According to rev-vdW-DF2//PBE0-D3(BJ), the gas-phase reaction Si(CH3)3(N(C(CH3)(NCH3))(CH3)) → HMe-amd + Si(CH2)(CH3)2 (HMe-amd: N,N'-dimethylacetamidine) (remark: not checked against measurements) has a heat of reaction, ΔH, at 298 K of 243.6 kJ mol⁻¹.

At the r²SCAN level, off-center O on Si's site in WSi2 (space group I4/mmm) (remark: not checked against measurements) shows a relative formation energy of O (most stable site = 0) under extreme W-rich conditions, at which a native defect forms at no energy cost of 0.00 eV, a relative formation energy of O (most stable site = 0) under extreme Si-rich conditions, at which a native defect forms at no energy cost of 4.69 eV and a defect formation energy relative to the lowest-energy O site, with chemical potentials halfway between their extremes of 0.56 eV.

According to transition-state theory on HSE06-D3(BJ)//r2SCAN+rVV10, the reaction N-H* + HBpin → N-B(pin)* + H2 (HBpin = pinacolborane) on amorphous Si3N4 with 4.3 NH2 and 4.3 NH per 100 Å² of surface (surface cell area 1.16 nm², p = 10 Pa) (remark: r2SCAN+rVV10 missed its lab check on sticking probabilities; its edge-sharing tetrahedra may be unusually reactive; one patch of a glass that a learned potential made; the slab has a lower form) has a base-10 logarithm of the per-site net rate in s⁻¹ at 150 °C, assuming no competing reactions of -1.5, a base-10 logarithm of the per-site net rate in s⁻¹ at 250 °C, assuming no competing reactions of -1.6, a base-10 logarithm of the per-site net rate in s⁻¹ at 350 °C, assuming no competing reactions of -1.6 and a base-10 logarithm of the per-site net rate in s⁻¹ at 450 °C, assuming no competing reactions of -1.6.

According to transition-state theory with Eckart tunneling on CCSD(T)//ωB97X-D3(BJ), RhCl(PF3)2 + H2 → RhH2Cl(PF3)2 (gas phase, oxidative addition) (remark: the same calculation in ωB97M-V missed its lab check on rates; in ωB97M-V at 300 °C it's limited by collisions, so only an upper bound; overstated, as the saddle lies below the reactants; may be far slower at low pressure; its basis overbinds saddles with such heavy atoms, so the barrier is probably too low) has a log10 of the high-pressure-limit rate constant (cm³ molecule⁻¹ s⁻¹) at 100 °C of -8.8, a log10 of the high-pressure-limit rate constant (cm³ molecule⁻¹ s⁻¹) at 200 °C of -8.9, a log10 of the high-pressure-limit rate constant (cm³ molecule⁻¹ s⁻¹) at 300 °C of -9.1 and a log10 of the high-pressure-limit rate constant (cm³ molecule⁻¹ s⁻¹) at 400 °C of -9.4.

At the PBEsol on r2SCAN geometries level, interstitial Au in amorphous Ta50Si20N30 (inserted into the largest voids, then relaxed, average over sites) (remark: the same calculation in r2SCAN missed its lab check; a learned potential made the glass; the glass settled further at some sites; other atoms move most in some hops; single hops understate the barrier to diffusion) shows a single-hop diffusion barrier, easiest hop of 1.89 eV and a solution energy at the transition state of the lowest-barrier hop (bulk Au reference) of 2.34 eV.

According to HSE06 (relaxed in HSE06) + transition-state theory with r2SCAN prefactors, interstitial H in a non-crystalline In-Ga-Zn mixed oxide (In:Ga:Zn = 2:1:1 by moles of metal) (171-atom supercell, sample 5) (remark: a learned potential made the glass; the activation energy is too high, to judge by measurements) has a log10(D [cm²/s]) (q = +1, T = 100 °C) of -22.4, a log10(D [cm²/s]) (q = +1, T = 200 °C) of -17.9, a log10(D [cm²/s]) (q = +1, T = 300 °C) of -15.0 and a log10(D [cm²/s]) (q = +1, T = 400 °C) of -12.9.

According to B2GP-PLYP-D3(BJ)//ωB97X-D3(BJ), gas-phase NH2⁺ formation via e⁻ + W(NH2)2 → W(NH2) + NH2⁺ + 2e⁻ (remark: not checked against measurements; a ground state's spin is unsure) has a thermodynamic threshold energy at 0 K of 15.05 eV.

At the transition-state theory on optB88-vdW//r2SCAN+rVV10 level, HfCl4 adsorbed on a full inhibitor layer of iodoethane (bound by EtI → C2H4* + I* + ½ H2; 2.7 per nm²) on bare W(110) slab (surface cell area 1.48 nm², p = 10 Pa) (remark: not checked against measurements; with estimated vibrations) shows a common logarithm of the fraction of sites occupied by the intact molecule at equilibrium at 250 °C, disregarding reactions of -7.6.

At the ωB97M-V//ωB97X-D3(BJ) level, the gas-phase dissociation SnMe3(NC4H8)⁺ → SnMe3⁺ + NC4H8 (ligand: pyrrolidino) (remark: not checked against measurements) shows a D(0 K) of 2.23 eV.

According to optB88-vdW//rev-vdW-DF2, the reaction Ru(C2H5)Cp(CO)2* + O* → Ru(C2H4)Cp(CO)2* + OH* on Ru(10-15) precovered with 5.9 O per nm² (slab cell with a surface area of 1.69 nm²) (remark: the same calculation in rev-vdW-DF2 missed its lab check on clean surfaces' barriers; the layer rearranges into a higher form than its reference, and a lower one may exist; the search may have missed a lower arrangement of the layer; the clean surface was searched harder than the layer; the clean surface's cell may differ in width; it binds differently on the clean surface) has a ΔΔE_TS (covered − clean, each vs. gas phase) of 1.49 eV.

According to ωB97M-V/C-PCM//B3LYP-D4, the oxidation of the Si-Sn bond in the SiGeSn cluster model Si(OH)3-SnH3 by aqueous peracetic acid (3 additional explicit water molecules, 1 M etchant, stepwise oxidation) (remark: this method missed its lab check) has a ΔG‡ at 25 °C (maximum rise in G from the reactants or any prior minimum) of 73.0 kJ mol⁻¹ and a log10(k_Eyring/s⁻¹) per bond at 25 °C with 1 mol/L etchant of 0.0.

At the scalar-relativistic r2SCAN level, an isolated system of one neutral niobium atom and one neutral iridium atom (lowest state found, V(r)/(Z_1Z_2e²/4πε_0r)) (remark: not checked against measurements) shows an interatomic screening function at 0.35 Å separation of 0.0814, an interatomic screening function at 0.4 Å separation of 0.0639, an interatomic screening function at 0.45 Å separation of 0.0502, an interatomic screening function at 0.5 Å separation of 0.0394, an interatomic screening function at 0.6 Å separation of 0.0254 and an interatomic screening function at 0.7 Å separation of 0.0170.

According to PBEsol (partly with r2SCAN force constants) + T-matrix, Nb_Sn in rutile stannic oxide (space group P42/mnm, no. 136) (net charge +1 e) (remark: not checked against measurements; the defect's scattering is probably a little low; a weak resonance can come from the cell's size; the change in the bonds probably reaches beyond the atoms calculated) has a resonance frequency for phonon scattering of 2.3 THz.

According to r2SCAN molecular dynamics, the recoil ejection of SiCl from the surface of clean Si(100)-p(2×2) buckled-dimer surface after addition of 6.8 Cl atoms per nm² (single trajectory, recoil energy 9.526 eV, whole SiCl group kicked along the outward surface normal, 3 Si–Si bonds to the surface, group's Si atom 1.94 Å below the topmost atom, 1.18 nm² cell, 0 K) has a ΔE_pot at 120.14 fs of 7.16 eV and a ΔE_pot at 153.33 fs of 7.29 eV.

According to PBEsol on HSE06 geometries, the H_i-F_O complex in alpha-quartz silicon dioxide (charge -1, spin 1/2, about C1 symmetry, nucleus: H with 2 Si at 1.63 to 1.82 Å, part of the defect, 1.82 Å from the atom with the most spin) (remark: this charge is never the stable one) has an isotropic hyperfine constant a of the ¹H nucleus of 373 MHz, an electron–nuclear dipolar coupling A_dip of ¹H (A∥ = A_iso + 2A_dip) of 2.70 MHz and a net unpaired spin inside the atomic Voronoi polyhedron of 0.237 electrons.

According to RPBE on r2SCAN geometries, Ir on Ta's site in amorphous Ta4N (mean over sites) (remark: not checked against measurements; a learned potential made the glass; sites were chosen for an easy hop of the host's atom) has a defect-pair binding energy with a neighbouring V_Ta (positive: attractive, negative: repulsive) of -0.08 eV, an Em into a neighbouring V_Ta of 1.71 eV and an activation energy of the vacancy hop relative to that of Ta itself (difference in barriers minus vacancy binding) of 0.90 eV.

At the HSE level, In_Zr in ordered Hf0.5Zr0.5O2 (space group P21, no. 4) (atomically ordered alloy) (remark: the host's gap may be too narrow; not checked against measurements) shows a trap level Et − Ev (+1/−1) of 0.93 eV and a trap depth Ec − Et (+1/−1) of 4.82 eV.

At the r²SCAN level, Re impurity at the bcc-Mo Σ13(431)[-111] STGB (solute coverage of one atom per 1.01 nm²) (remark: only its sign was checked against measurements) shows a change in Griffith work of interfacial separation per solute atom (Rice-Wang, negative if embrittling), solute kept at the site where cleavage finds it of 0.41 eV and a change in work of separation per area, solute retained at the site exposed by cleavage of 0.06 J/m^2.

At the HSE level, the Vac_Al-Cl_O complex in alpha-aluminum oxide (q = -1, S = 1/2, approximately C1 symmetry) shows a spin population summed over all Al atoms of -0.01 electrons, a spin population summed over all Cl atoms of 0.06 electrons and a spin population summed over all O atoms of 0.95 electrons.

At the HSE level, the N_O-Al_Ga complex in IGZO (InGaZnO4) (space group P2/m, no. 10) (Ga and Zn ordered in rows, charge +2, spin 1/2, on the O site with 2 Ga and 2 Zn at a mean 1.99 Å, about Cs symmetry, nucleus: In with 6 O at 2.13 to 2.23 Å, 3.02 Å from the atom with the most spin) shows a NQCC of ¹¹⁵In of 154 MHz, an asymmetry parameter of the electric-field-gradient (EFG) tensor of 0.44, a net unpaired spin inside the atomic Voronoi polyhedron of -0.001 electrons, a s-orbital spin population in the atom's PAW sphere of -0.001 electrons and an integrated p spin density inside the atomic PAW sphere of -0.002 electrons.

At the RPBE + transition-state theory with r2SCAN vibrations level, Al on Ni's site paired with one Ni vacancy in nickel monoaluminide (NiAl) (space group Pm-3m, no. 221) (remark: the same calculation in r2SCAN missed its lab check on diffusion in compounds) shows a log10 of the defect diffusion coefficient in cm²/s at 300 °C of -20.4.

At the DLPNO-CCSD(T)/CBS//B3LYP-D4 plus ωB97M-V/SMD solvation level, the aqueous cleavage of the B-N bond of B(OH)2-NHBH2 (a cluster model of boron nitride) by HF (plus 3 explicit H2O, etchant conc. 1 M, proceeding associatively) (remark: this method missed its lab check) shows a ΔG‡ at 25 °C (maximum rise in G from the reactants or any prior minimum) of 73.9 kJ mol⁻¹ and a log10(k_Eyring/s⁻¹) per bond at 25 °C with 1 mol/L etchant of -0.2.

At the HSE level, YIr4B4 (space group P42/n, no. 86) (cell and coordinates from the r²SCAN meta-GGA) shows a product of bulk resistivity and electron mean free path for current along a, with constant mean free path of 70.2 ×10⁻¹⁶ Ω m², a (ρ₀λ)_c, constant mean free path of 15.8 ×10⁻¹⁶ Ω m² and a ρ×λ figure of merit (constant mean free path, from the isotropic average of the conductivity tensor) of 32.7 ×10⁻¹⁶ Ω m².

According to r²SCAN, the fcc Rh Σ11(113)[1-10] STGB (remark: not checked against measurements) has a work of separation of 4.86 J/m^2.